compound, system, method, remark, result
gas-phase dissociative electron attachment e⁻ + Me2S2 → CH3SS⁻ + CH3, parent molecule: dimethyl disulfide, B2GP-PLYP-D3(BJ)//ωB97X-D3(BJ), not checked against measurements, "Eth (thermochemical, 0 K) 0.74 eV"
amorphous In-Ga-Zn oxide (In:Ga:Zn = 1:3:2), "O vacancy (charge +1; the missing O was bonded to 2 Ga and 2 Zn; nearest metals Zn at 1.6 Å, Ga at 1.8 Å, Ga at 2.3 Å, Zn at 2.4 Å and Ga at 3.4 Å)", hybrid DFT (HSE06), not checked against measurements; a learned potential made the glass, "relative energy referenced to the average of the two adjacent charge states (if positive, not stable at any Fermi level) 0.98 eV"
(100) surface of Si0.5Ge0.5 in the 2×1 reconstruction with one H at each end of every dimer, "etch step (*Ge)2(*GeH)Si(OH) + H2O(g) → (*Ge)(*GeH)Si(OH)2 + *GeH (H2O breaking the Si-Ge back bond), at the Si atom initially bonded to one O (1.66 Å) and three Ge (2.39, 2.39, 2.46 Å), 2.39 Å bond cleaved, 1.22 nm² surface cell", transition-state theory on HSE06-D3(BJ)//r2SCAN+rVV10 with a ωB97M-V cluster correction, r2SCAN+rVV10 missed its lab check on barriers; one random arrangement of the alloy, log10 of the reaction rate per free site in s⁻¹ from the gas phase at 1 Torr and 25 °C -15.0; log10 of the reaction rate per free site in s⁻¹ from the gas phase at 1 Torr and 250 °C -7.6; log10 of the reaction rate per free site in s⁻¹ from the gas phase at 1 Torr and 600 °C -3.6; log10 of the elementary-step rate constant in s⁻¹ from the adsorbed state at T = 25 °C -12.3; log10 of the elementary-step rate constant in s⁻¹ from the adsorbed state at T = 250 °C -2.0; log10 of the elementary-step rate constant in s⁻¹ from the adsorbed state at T = 600 °C 3.4
amorphous TiO2 with 4.1 OH per 100 Å² of surface, "tricarbonyl(trimethylenemethane)ruthenium adsorbed on a full inhibitor layer of 3-hexyne (bound by hexyne + H* → C6H11*; 2.7 per nm²), less one molecule per cell,, A = 1.46 nm² per cell", rev-vdW-DF2//r2SCAN+rVV10, not checked against measurements; one patch of a glass that a learned potential made, ΔE_ads for the molecularly adsorbed state (negative = stable) -0.57 eV
amorphous form of InGaZnO4, "In atom (bonded to 5 O; 2.90 Å from the defect) at interstitial H (charge -1; as H on metal; nearest metals Ga at 1.6 Å, Zn at 1.7 Å, In at 2.9 Å, Zn at 3.0 Å and Zn at 3.5 Å)", DFT (r2SCAN), "such values missed their lab check, which had only other elements; a learned potential made the glass; usually not the lowest form at this charge; includes a lasting rearrangement of the glass", ¹¹⁵In nuclear quadrupole coupling constant (C_Q) 151 MHz; electric field gradient asymmetry parameter 0.82
gas-phase dissociation HCOOMe → CH3OCO + H, parent molecule: methyl formate, B2GP-PLYP-D3(BJ)//ωB97X-D3(BJ), not checked against measurements, bond dissociation energy at 0 K 4.13 eV
Cu at the Σ5 (310)[001] symmetric tilt grain boundary in fcc Rh, GB solute coverage = 1.09 atoms nm⁻², RPBE, the same calculation in r2SCAN missed its lab check, energy change on moving the solute from its most stable bulk Rh site to the most stable segregation site (negative if bound) -0.15 eV
clean Si(001)-(2×1) surface, "band of the bend of SiH bonded to three Si (2 modes per cell) at the reacting site after the step SiH3Cl(g) → SiH2Cl* + H* (at the two atoms of one dimer (bare Si and bare Si)), in-plane cell area of 2.4 nm²", r2SCAN+rVV10, the product may have lower forms, intensity-weighted centroid of the harmonic frequencies 616 1/cm; harmonic frequency of the deuterated isotopologue (D replacing H) 462 1/cm
"a-Si3N4 (4.3 F nm⁻², 4.3 NH nm⁻²)", "etch step (*N)2SiF2 + CF4(g) → (*N)SiF3 + *N(CF3) (CF4 breaking the Si-N back bond; once the site has reacted with 1 HF), Si center, neighbors before reaction F (1.58 Å), F (1.58 Å), N (1.72 Å) and N (1.74 Å), scission of the 1.72 Å bond, 1.16 nm² cell", r2SCAN+rVV10, "its edge-sharing tetrahedra may be unusually reactive; one patch of a glass that a learned potential made; one site of one small amorphous model; the surface is metastable, as it has a lower form", change in the slab's outward dipole per simulation cell from the unreacted surface to the products before desorption -0.19 e Å
cluster of 6 Sn atoms on Ru(0001) precovered with 0.25 ML of O at hcp sites in a (2×2) pattern, "lowest-energy geometry found, no chemical reaction with the support", RPBE, "the same calculation in r2SCAN+rVV10 missed its lab check; a larger cell may hold a lower, longer shape", "island binding energy per atom with respect to well-separated adatoms (> 0 if bound) -0.12 eV; single-atom removal energy, referenced to an isolated adatom on the surface -0.40 eV; average binding energy per atom of the supported cluster, free-atom reference (positive = bound) 3.34 eV; binding energy relative to separate adsorbed clusters of 4 and 2 atoms (positive if bound) -0.13 eV; binding energy relative to separate adsorbed clusters of 3 and 3 atoms (positive if bound) -0.73 eV"
single interstitial Li atom in a-Ga2O3, "charge state +1, EF at midgap, averaged over the lowest-energy site of each cell", DFT (r2SCAN), not checked against measurements; a learned potential made the glass, formation energy with μ_Li = E(bulk Li) -3.52 eV; solution energy relative to a free Li atom -5.09 eV
bare (-111) surface of the monoclinic polymorph of HfO2, "ordered monolayer of the sulfonic acid C6H6O3S (R-SO3H → RSO3* + H*, R = phenyl, H* on a surface anion), 2.29 molecules per square nanometre, with 1 in the computational cell", rev-vdW-DF2, this kind of calculation missed its lab check, "monolayer thickness d between the uppermost atoms of the uncoated substrate and of the molecules, neglecting H 3.5 Å"
the gas-phase dissociative ionization e⁻ + SrI → Sr + I⁺ + 2 e⁻, -, PBE0-D3(BJ)//ωB97X-D3(BJ), not checked against measurements; the neutral has a lower form, "Eth (thermochemical, 0 K) 13.39 eV"
adsorbed Ni(PF3) on Ni/Si-terminated NiSi(111), -, rev-vdW-DF2, -, Bader net charge Q_ads -0.33 e; adsorption-induced work function shift Δφ for a surface area of 1.16 nm² per adsorbate 0.17 eV; upper end of the adsorbate's harmonic vibrational spectrum 826 1/cm
"Hf(NMe2)4 adsorbed on AlN(0001), with NH2 on three in four of the top Al atoms and NH3 on the rest", "molecular adsorption, coverage 1.00 nm⁻²", RPBE-D3//r2SCAN+rVV10, not checked against measurements; the slab has an unscreened polarization field, binding energy to the surface (negative if bound) -0.77 eV
amorphous SiO2 with 4.1 OH per 100 Å² of surface, "reaction OH* + Si(nBu)(OH)3 → C4H11O3Si* + H2O (Si(nBu)(OH)3 = butyltrihydroxysilane), 1.45 nm² surface unit cell, gas-phase pressure of 10 Pa", transition-state theory on rev-vdW-DF2//r2SCAN+rVV10, this method missed its lab check on sticking probabilities; one patch of a glass that a learned potential made; the reference surface relaxed to a lower form; the slab has a lower form; with estimated vibrations, "decadic logarithm of the reverse reaction rate constant, k in s⁻¹, at 250 °C 6.1; lg of the reactive collision probability at the surface at 250 °C -6.5"
the product complex of the gas-phase silylation Ni(CH2CHCH2)Cp + Si2H6 → Ni(SiH3)Cp + SiH3CH2CHCH2, singlet, ωB97M-V//ωB97X-D3(BJ), not checked against measurements, H − H(separated reactants) at 298 K -68.5 kJ mol⁻¹
the reaction CH3CH2CH2C* → CH3CH2CHC* + H* on Si-terminated hexagonal MoSi2(10-11), -, r2SCAN+rVV10//rev-vdW-DF2, the same calculation in rev-vdW-DF2 missed its lab check, "forward barrier Ea,fwd, referenced to the adsorbed reactant 0.29 eV"
gaseous dmap⁻, "singlet, anion of: 1-dimethylamino-2-propoxyl radical", ωB97X-D3(BJ), -, shortest C–H bond 1.103 Å; largest bond distance r(C–H) 1.135 Å; bond distance R(C-C) 1.558 Å; R_C–O 1.350 Å; shortest C–N bond 1.444 Å; largest bond distance r(C–N) 1.465 Å
monoclinic ZrO2, "Zr vacancy defect, charge -1, spin 1/2, about C1 symmetry, nucleus: O with 1 O at 1.31 Å and 2 Zr at 2.20 to 2.39 Å, 1.31 Å from the atom with the most spin", r2SCAN on HSE06 geometries, the state is in doubt; in a test radical the isotropic part was over 25% off the all-electron value, isotropic ¹⁷O hyperfine constant A_iso -48.0 MHz; A_dip(¹⁷O) (A∥ = A_iso + 2A_dip) -57.5 MHz
transition state for B penetration into the Ta(110) surface, "1.6 boron atoms nm⁻², on the path linking the energetically preferred surface and subsurface (to 2.15 Å depth) positions", rev-vdW-DF2, -, height h of B above the top atoms of the bare surface -0.31 Å; nearest-neighbor B–Ta distance 2.12 Å; Bader effective charge of B -1.18 e
amorphous In-Zn oxide (In:Zn = 2:1), "O atom (bonded to 4 In; 2.85 Å from the defect) at interstitial H (charge -1; as a hydroxyl; nearest metals In at 2.6 Å, Zn at 2.7 Å, In at 2.7 Å, In at 2.7 Å and Zn at 2.8 Å)", HSE06 on r2SCAN geometries, "such values missed their lab check; a learned potential made the glass; it may ionize in a larger cell; metals trap two of the electrons, and in HSE06 such forms are almost never as stable as charge +1", ¹⁷O quadrupolar coupling constant C_Q 1.85 MHz
N_O defect in a-In-Ga-Zn-O with a cation ratio of In:Ga:Zn = 1:1:4, "O site with Ga–O = 1.82 Å and Zn–O = 1.89, 1.92 Å before defect formation, EF = E_CBM, chemical potentials from ½N2 and ½O2", HISS, "a learned potential made the glass; not checked against measurements, and a related check on crystals missed; a single hole may be bound too weakly; one site in one model", charged-state formation energy (q = 0) 4.50 eV
a-InGaO (In:Ga = 1:1), "O atom (bonded to 3 In; 3.85 Å from the defect) at interstitial H (charge -1; as a hydroxyl; nearest metals Ga at 2.5 Å, In at 2.6 Å, Ga at 2.8 Å, In at 3.2 Å and In at 3.3 Å)", LAK on r2SCAN geometries, "such values missed their lab check; a learned potential made the glass; metals trap two of the electrons, and in HSE06 such forms are almost never as stable as charge +1", ¹⁷O quadrupolar coupling constant C_Q 4.23 MHz